HSE06+D3(BJ) gives Cu2ThBr6 (P-31m) (remark: doubtful: the cell is unstable against strain in DFT) a shear modulus (Hill average) of 7.78 GPa, a Young's modulus (Hill average) of 21.07 GPa, an elastic constant C11 of 40.80 GPa, an elastic constant C12 of 27.49 GPa, an elastic constant C13 of 12.86 GPa and an elastic constant C33 of 33.82 GPa.

Experimentally, Pd (Fm-3m) has a Young's modulus of 121 GPa and a longitudinal speed of sound of 4.68 km/s. Experimentally, Pd (fcc, Fm-3m) has a shear modulus of 50 GPa (298 K, annealed), a Poisson's ratio of 0.39 (298 K, annealed) and a transverse speed of sound of 1.9 km/s. PET-OMAD-S (machine-learned potential) predicts that palladium (#166) has a shear modulus (Hill average) of 32.07 GPa, a Young's modulus (Hill average) of 91.26 GPa, an energy relative to the fcc structure of 18.70 meV/atom, a Poisson's ratio (Hill average) of 0.423, a longitudinal speed of sound in a polycrystal of 4.450 km/s and a transverse speed of sound in a polycrystal of 1.627 km/s.

SevenNet-l3i5 (machine-learned potential) gives Rh₄Ga₃Ge (#123) a shear modulus (Hill average) of 25.18 GPa, a Young's modulus (Hill average) of 72.08 GPa, an elastic constant C11 of 211.8 GPa, an elastic constant C12 of 167.6 GPa, an elastic constant C13 of 155.9 GPa and an elastic constant C33 of 196.5 GPa.

N12 gives Pb2CaMoO6 (C2/m) a shear modulus (Hill average) of 38.87 GPa, a Young's modulus (Hill average) of 103.7 GPa, a Poisson's ratio (Hill average) of 0.334, a longitudinal speed of sound in a polycrystal of 4.497 km/s and a transverse speed of sound in a polycrystal of 2.244 km/s.

r2SCAN predicts that Sc6Co2Ni3Pt (I4mm) (remark: doubtful) has a shear modulus (Hill average) of 58.36 GPa, a Young's modulus (Hill average) of 149.9 GPa, a highest zone-centre vibration of the computed cell of 286.0 cm⁻¹, an energy of mixing from Sc3CoNi2 and Sc3CoPt2 in the P4/mmm structure of -4.964 meV/atom, a Poisson's ratio (Hill average) of 0.285 and a longitudinal speed of sound in a polycrystal of 5.435 km/s.

SevenNet-0 (machine-learned potential) predicts that CdHgZn₂Se₄ (#160) has a shear modulus (Hill average) of 14.49 GPa, a Young's modulus (Hill average) of 39.50 GPa, an elastic constant C11 of 69.74 GPa, an elastic constant C12 of 37.39 GPa, an elastic constant C13 of 33.78 GPa and an elastic constant C33 of 82.82 GPa.

PET-MAD-S 1.6 (machine-learned potential) predicts that In₂Al₃As₂Sb₃ (#44) has a shear modulus (Hill average) of 26.80 GPa, a Young's modulus (Hill average) of 68.83 GPa, a Poisson's ratio (Hill average) of 0.284, a Vickers hardness (empirical estimate) of 4.047 GPa, a longitudinal speed of sound in a polycrystal of 4.325 km/s and a transverse speed of sound in a polycrystal of 2.375 km/s.

PET-MAD-S 1.6+D3(BJ) (machine-learned potential) gives AsSCl (#186) a shear modulus (Hill average) of 16.41 GPa, a Young's modulus (Hill average) of 41.13 GPa, an elastic constant C11 of 76.15 GPa, an elastic constant C12 of 32.61 GPa, an elastic constant C13 of 8.89 GPa and an elastic constant C33 of 31.33 GPa.

PBEsol predicts that MgZn₃Hg₂O₆ (#6) has a shear modulus (Hill average) of 24.34 GPa, a Young's modulus (Hill average) of 68.89 GPa, a highest zone-centre vibration of the computed cell of 667.7 cm⁻¹, an energy of mixing from Zn2HgO3 and Mg2HgO3 in the R-3m structure of -1.597 meV/atom, a Poisson's ratio (Hill average) of 0.415 and a longitudinal speed of sound in a polycrystal of 4.484 km/s.

PBEsol gives AlH3 (R-3c) a shear modulus (Hill average) of 47.77 GPa, a Young's modulus (Hill average) of 101.3 GPa, an elastic constant C11 of 88.28 GPa, an elastic constant C12 of -8.88 GPa, an elastic constant C13 of 19.77 GPa and an elastic constant C33 of 124.2 GPa.

PET-OMat-S (machine-learned potential) predicts that Ir₄Ni (#166) has a shear modulus (Hill average) of 179.4 GPa, a Young's modulus (Hill average) of 449.2 GPa, an elastic constant C11 of 580.2 GPa, an elastic constant C12 of 180.9 GPa, an elastic constant C13 of 160.0 GPa and an elastic constant C33 of 559.0 GPa.

PBEsol gives BeHg₂ZnTe₄ (#160) a shear modulus (Hill average) of 18.34 GPa, a Young's modulus (Hill average) of 48.62 GPa, an elastic constant C11 of 69.68 GPa, an elastic constant C12 of 31.70 GPa, an elastic constant C13 of 31.71 GPa and an elastic constant C33 of 91.72 GPa.

PET-OMAD-S (machine-learned potential) predicts that Li9Bi2Sb (Immm) has a shear modulus (Hill average) of 20.23 GPa, a Young's modulus (Hill average) of 49.38 GPa, a highest zone-centre vibration of the computed cell of 386.3 cm⁻¹, an energy of mixing from Li3Sb and Li3Bi in the Fm-3m structure of 1.313 meV/atom, a Poisson's ratio (Hill average) of 0.220 and a longitudinal speed of sound in a polycrystal of 3.484 km/s.

SevenNet-0 (machine-learned potential) predicts that Lu₃NbN₄ (#65) has a shear modulus (Hill average) of 92.58 GPa, a Young's modulus (Hill average) of 239.6 GPa, a Poisson's ratio (Hill average) of 0.294, a longitudinal speed of sound in a polycrystal of 5.341 km/s, a transverse speed of sound in a polycrystal of 2.884 km/s and an elastic Debye temperature of 412.2 K.

PET-OMat-S (machine-learned potential) gives Hf2Ta3Pt (R-3m) a shear modulus (Hill average) of 52.95 GPa, a Young's modulus (Hill average) of 143.2 GPa, an elastic constant C11 of 217.2 GPa, an elastic constant C12 of 109.2 GPa, an elastic constant C13 of 141.8 GPa and an elastic constant C33 of 248.7 GPa.

MACE-MPA-0 (machine-learned potential) gives Ga2SbSe (P4/mmm) a shear modulus (Hill average) of 26.31 GPa, a Young's modulus (Hill average) of 65.91 GPa, an elastic constant C11 of 72.69 GPa, an elastic constant C12 of 44.18 GPa, an elastic constant C13 of 14.98 GPa and an elastic constant C33 of 105.8 GPa.